Fe6IrGa [R-3m] was studied in DFT-r2SCAN, where its mean atomic volume equals 12.5 Å³/atom.